Computed values

| Compound | System | Functional | Remark | Result |
|---|---|---|---|---|
| isolated neutral Ni–Cu atom pair | lowest electronic state found, relative to the separated-atom limit | scalar-relativistic ωB97M-V | not checked against measurements | pair interaction energy at an interatomic distance of 1.2 Å 30.77 eV; pair interaction energy at an interatomic distance of 1.3 Å 18.52 eV; pair interaction energy at an interatomic distance of 1.4 Å 10.86 eV; pair interaction energy at an interatomic distance of 1.5 Å 6.065 eV; pair interaction energy at an interatomic distance of 1.6 Å 3.028 eV; pair interaction energy at an interatomic distance of 1.8 Å -0.176 eV |
| an isolated pair of neutral Ar and Te atoms | lowest electronic state found, relative to the separate atoms | scalar-relativistic ωB97M-V | not checked against measurements | pair interaction energy at an interatomic distance of 0.25 Å 9716.2 eV; pair interaction energy at an interatomic distance of 0.3 Å 6449.9 eV; pair interaction energy at an interatomic distance of 0.35 Å 4355.8 eV; pair interaction energy at an interatomic distance of 0.4 Å 3062.2 eV; pair interaction energy at an interatomic distance of 0.45 Å 2229.7 eV; pair interaction energy at an interatomic distance of 0.5 Å 1674.9 eV |
| isolated neutral He–Rb atom pair | lowest electronic state found, relative to the separated-atom limit | scalar-relativistic r2SCAN | not checked against measurements | pair interaction energy at an interatomic distance of 0.7 Å 76.93 eV; pair interaction energy at an interatomic distance of 0.8 Å 51.34 eV; pair interaction energy at an interatomic distance of 0.9 Å 35.82 eV; pair interaction energy at an interatomic distance of 1 Å 25.65 eV; pair interaction energy at an interatomic distance of 1.1 Å 18.55 eV; pair interaction energy at an interatomic distance of 1.2 Å 13.42 eV |
| isolated neutral B–Br atom pair | lowest electronic state found, relative to the separated-atom limit | scalar-relativistic LDA | not checked against measurements | pair interaction energy at an interatomic distance of 0.4 Å 751.6 eV; pair interaction energy at an interatomic distance of 0.45 Å 542.0 eV; pair interaction energy at an interatomic distance of 0.5 Å 398.5 eV; pair interaction energy at an interatomic distance of 0.6 Å 229.0 eV; pair interaction energy at an interatomic distance of 0.7 Å 140.9 eV; pair interaction energy at an interatomic distance of 0.8 Å 89.13 eV |
| isolated neutral S–Tl atom pair | lowest electronic state found, relative to the separated-atom limit | scalar-relativistic ωB97M-V | not checked against measurements | pair interaction energy at an interatomic distance of 0.3 Å 7620.7 eV; pair interaction energy at an interatomic distance of 0.35 Å 5144.5 eV; pair interaction energy at an interatomic distance of 0.4 Å 3583.6 eV; pair interaction energy at an interatomic distance of 0.45 Å 2550.5 eV; pair interaction energy at an interatomic distance of 0.5 Å 1857.0 eV; pair interaction energy at an interatomic distance of 0.6 Å 1051.4 eV |
| isolated neutral Sc–Bi atom pair | lowest electronic state found, relative to the separated-atom limit | scalar-relativistic CCSD(T) | not checked against measurements | pair interaction energy at an interatomic distance of 1 Å 202.8 eV |
| an isolated pair of neutral In and Xe atoms | lowest electronic state found, relative to the separate atoms | scalar-relativistic Hartree-Fock | not checked against measurements | pair interaction energy at an interatomic distance of 2.4 Å 3.025 eV; pair interaction energy at an interatomic distance of 2.6 Å 1.755 eV; pair interaction energy at an interatomic distance of 2.8 Å 1.034 eV; pair interaction energy at an interatomic distance of 3 Å 0.614 eV; pair interaction energy at an interatomic distance of 3.25 Å 0.321 eV; pair interaction energy at an interatomic distance of 3.5 Å 0.167 eV |
| isolated neutral B–Tl atom pair | lowest electronic state found, relative to the separated-atom limit | scalar-relativistic PBE0 | not checked against measurements | pair interaction energy at an interatomic distance of 0.5 Å 674.7 eV; pair interaction energy at an interatomic distance of 0.6 Å 389.2 eV; pair interaction energy at an interatomic distance of 0.7 Å 228.3 eV |
| an isolated pair of neutral He and Y atoms | lowest electronic state found, relative to the separate atoms | scalar-relativistic Hartree-Fock | not checked against measurements | pair interaction energy at an interatomic distance of 0.7 Å 78.68 eV; pair interaction energy at an interatomic distance of 0.8 Å 51.68 eV; pair interaction energy at an interatomic distance of 0.9 Å 35.15 eV; pair interaction energy at an interatomic distance of 1 Å 24.31 eV; pair interaction energy at an interatomic distance of 1.1 Å 16.85 eV; pair interaction energy at an interatomic distance of 1.2 Å 11.62 eV |
| an isolated pair of neutral Se and W atoms | lowest electronic state found, relative to the separate atoms | scalar-relativistic LDA | not checked against measurements; lacks spin-orbit coupling, which matters here | pair interaction energy at an interatomic distance of 1 Å 190.5 eV; pair interaction energy at an interatomic distance of 1.1 Å 120.1 eV; pair interaction energy at an interatomic distance of 1.2 Å 76.71 eV; pair interaction energy at an interatomic distance of 1.3 Å 47.76 eV; pair interaction energy at an interatomic distance of 1.4 Å 28.11 eV; pair interaction energy at an interatomic distance of 1.5 Å 15.29 eV |
| an isolated pair of neutral He and Fe atoms | lowest electronic state found, relative to the separate atoms | scalar-relativistic LDA | not checked against measurements | pair interaction energy at an interatomic distance of 0.25 Å 752.1 eV; pair interaction energy at an interatomic distance of 0.3 Å 490.1 eV; pair interaction energy at an interatomic distance of 0.35 Å 329.6 eV; pair interaction energy at an interatomic distance of 0.4 Å 228.4 eV; pair interaction energy at an interatomic distance of 0.45 Å 162.7 eV; pair interaction energy at an interatomic distance of 0.5 Å 118.9 eV |
| Te + Te system (two neutral atoms in free space) | lowest electronic state found, relative to the separated-atom limit | scalar-relativistic Hartree-Fock | not checked against measurements | pair interaction energy at an interatomic distance of 0.8 Å 794.7 eV; pair interaction energy at an interatomic distance of 0.9 Å 507.7 eV; pair interaction energy at an interatomic distance of 1 Å 324.2 eV; pair interaction energy at an interatomic distance of 1.1 Å 210.8 eV; pair interaction energy at an interatomic distance of 1.2 Å 140.3 eV; pair interaction energy at an interatomic distance of 1.3 Å 95.27 eV |
| isolated neutral Tl–Pb atom pair | lowest electronic state found, relative to the separated-atom limit | scalar-relativistic Hartree-Fock | not checked against measurements; lacks spin-orbit coupling, which matters here | pair interaction energy at an interatomic distance of 2 Å 6.913 eV; pair interaction energy at an interatomic distance of 2.2 Å 2.515 eV; pair interaction energy at an interatomic distance of 2.4 Å 0.406 eV; pair interaction energy at an interatomic distance of 2.6 Å -0.582 eV |
| isolated neutral H–Ru atom pair | lowest electronic state found, relative to the separated-atom limit | scalar-relativistic ωB97M-V | not checked against measurements | pair interaction energy at an interatomic distance of 1.2 Å -0.734 eV; pair interaction energy at an interatomic distance of 1.3 Å -1.834 eV |
| isolated neutral Ga–Mo atom pair | lowest electronic state found, relative to the separated-atom limit | scalar-relativistic CCSD(T) | not checked against measurements | pair interaction energy at an interatomic distance of 0.45 Å 2762.4 eV; pair interaction energy at an interatomic distance of 0.5 Å 2040.6 eV; pair interaction energy at an interatomic distance of 0.6 Å 1080.6 eV; pair interaction energy at an interatomic distance of 0.7 Å 599.6 eV; pair interaction energy at an interatomic distance of 0.8 Å 356.2 eV; pair interaction energy at an interatomic distance of 0.9 Å 222.7 eV |
| isolated neutral Ni–As atom pair | lowest electronic state found, relative to the separated-atom limit | scalar-relativistic ωB97M-V | not checked against measurements | pair interaction energy at an interatomic distance of 2 Å -1.766 eV |